{"formula": "vacuum-separated Hf0.5Zr0.5O2 (001) slab containing 6 cation planes and constructed from the non-centrosymmetric orthorhombic structure (space group Pca2_1)", "case": "c is the polar axis, cation planes alternate between Hf and Zr, top and bottom surfaces each gain 2 HF per cell (26 Å²), face names follow the as-cut polarization", "xc": "PBEsol on r2SCAN+rVV10 geometries", "remark": "not checked against measurements; the film left that phase as it relaxed, and what it became depends on the search; sensitive to the arrangement of H", "E_vac(P+ face) − E_vac(P− face) [eV]": 0.00}
{"formula": "vacuum-separated HfO2 (001) slab containing 6 cation planes and constructed from the non-centrosymmetric orthorhombic structure (space group Pca2_1)", "case": "c as the polar axis, each termination takes up 4 H2O per cell of area 26 Å², terminations named for their as-cleaved polarity", "xc": "r2SCAN on r2SCAN+rVV10 geometries", "remark": "not checked against measurements; the film left that phase as it relaxed, and what it became depends on the search; some molecules are loosely bound and turn easily; sensitive to the arrangement of H", "E_vac(P+ face) − E_vac(P− face) [eV]": -0.63}
{"formula": "vacuum-separated ZrO2 (111) slab containing 5 cation planes and constructed from the non-centrosymmetric orthorhombic structure (space group Pca2_1)", "case": "polar axis ∥ c, double-sided H2O adsorption at 1 per 46 Å² per face", "xc": "PBEsol on r2SCAN+rVV10 geometries", "remark": "not checked against measurements; it may have no barrier to the lower form; sensitive to the arrangement of H; only metastable", "E_vac(P+ face) − E_vac(P− face) [eV]": -1.42}